Calculated properties

BaZn2In2N4 in C2/m was studied in DFT-r2SCAN, where its net magnetic moment equals 0.0 μB per atom. Within DFT-r2SCAN, CeFe5Rh10 in I4/mmm is found to have a net magnetic moment of 0.0 μB per atom. Within DFT-PBEsol, Co4Be3As in Im-3m is found to have a net magnetic moment of 0.0 μB per atom. Within r²SCAN+U+rVV10, MnMoTeBr3 in Pm is found to have a net magnetic moment of 0.0 μB per atom. Within DFT-r2SCAN, EuRe4B4 in P4_2/n is found to have a net magnetic moment of 0.8 μB per atom. Bi8Te5S7 in R3m was studied in DFT-PBE, where its net magnetic moment equals 0.0 μB per atom. Within DFT-r2SCAN, KCo2F7 in P2_1/c is found to have a net magnetic moment of 0.0 μB per atom. Within DFT-r2SCAN, BaZn in Cmcm is found to have a net magnetic moment of 0.0 μB per atom. Li2MnS2 in I2_12_12_1 was studied in DFT-r2SCAN, where its net magnetic moment equals 0.0 μB per atom. Within DFT-PBE, TlTaCl6 in R-3 is found to have a net magnetic moment of 0.0 μB per atom. ThSi in Pnma was studied in DFT-r2SCAN, where its net magnetic moment equals 0.0 μB per atom. ZrTi2S6 in C2/m was studied in r²SCAN+rVV10, where its net magnetic moment equals 0.0 μB per atom. Within r²SCAN+rVV10, TlAuS2 in Pmmm is found to have a net magnetic moment of 0.0 μB per atom. Within DFT-HSE06, PaU2Se6 in P-62m is found to have a net magnetic moment of 0.6 μB per atom. Within r²SCAN+U, K2Tl2Ni3Cl10 in C2/m is found to have a net magnetic moment of 0.0 μB per atom. BiTh2O2 in I4/mmm was studied in DFT-HSE06, where its net magnetic moment equals 0.2 μB per atom.